First-principles data

Task: estimate the r2SCAN+rVV10 result for silicon-doped Hf₀.₅Zr₀.₅O₂ in the polar Pca2_1 phase, Si on 6.25% of cation sites (-2% biaxially strained (001) film, disorder represented by a single Hf₁₅Zr₁₅Si₂O₆₄ SQS, concerted polarization flip via Pbcm as the oxygens pass between cations from one side of their plane to the other).
Answer: volume per cation site (TS) 32.48 Å3 and calculated electronic band gap (at the transition state) 4.50 eV

Q: What does r2SCAN+rVV10 give for tetragonal HfO₂ in P42/nmc with Al at 6.25% and Ti at 3.12% of the cation sites and O vacancies at 1.56% of the O sites for charge neutrality (fully relaxed, single Hf₂₉Al₂TiO₆₃ SQS) (remark: the tetragonal cell is distorted, and is tetragonal only on average)?
A: The volume/cation is 32.83 Å3.